First-principles data

We ran r²SCAN on Ta2O5 (Pmma) (remark: has imaginary modes; without LO-TO splitting) and found that its highest zone-center phonon is 909 cm-1.